Computed values

TiAgCuSn [F-43m] (on the lattice of TiRhCuSn) was studied in vdW-DF2 (remark: doubtful), where its electronic DOS in a window of about ±0.2 eV centered on the Fermi energy equals 1.000 states/eV per atom, its ⟨vF⟩ equals 2.251 10⁵ m/s and its largest local spin magnetic moment μ_spin equals 0.000 μ_B.
BeInAlTeSe3 [P1] (at 3 GPa) was studied in DFT-PBEsol (remark: without LO-TO splitting), where its highest phonon wavenumber at q = 0 (without LO–TO splitting) equals 503 1/cm.
monoclinic TaMoIr₁₀ [C2/m] was studied in OFR2 (remark: doubtful: it includes the strain energy of another functional's geometry), where its alloy formation enthalpy from the Cmmm parent compounds MoIr₅ and TaIr₅ equals -0.572 meV per atom.
Within DFT-HSE06, tetragonal PdCuAl₂ [P4/mmm] is found to have a formation energy of -0.7 eV/atom.
Within DFT-r2SCAN, monoclinic Pd₄AuSn [C2/m] (uniaxial strain ε = -1.5% along [001]) is found to have a computed electronic band gap of 0.0 eV.
MoPt4 [I4/m] (-1% biaxial strain in the (001) plane) was studied in DFT-HSE06, where its computed electronic band gap equals 0.0 eV.
Within DFT-PBEsol, orthorhombic Ta₂VCN₂ [Ama2] is found to have an average volume per atom of 11 Å3/atom.
Within PBEsol+D3(BJ), Cs2AlH5 [P4/mmm] is found to have a computed electronic band gap of 2.3 eV.